Calculated properties

Task: estimate the transition-state theory on rev-vdW-DF2//r²SCAN+rVV10 (no better than guessing on published processes) result for the initial uptake of bis(cyclopentadienyl)cobalt with no inhibitor on bare molybdenum(110) versus amorphous SiO₂, OH coverage 4.1 nm⁻² (gas-phase precursor at a pressure of 10 Pa) (remark: this method missed its lab check on sticking probabilities; first steps on ideal surfaces, not a film's selectivity; one patch of a glass that a learned potential made; the slab has a lower form; this approach missed its lab check on selectivity; uptake on Mo(110) may be too high).
Answer: log10 of the uptake rate on Mo(110) over that on SiO2 (150 °C) 11.5, log10 of the uptake rate on Mo(110) over that on SiO2 (250 °C) 9.1 and log10 of the uptake rate on Mo(110) over that on SiO2 (350 °C) 7.5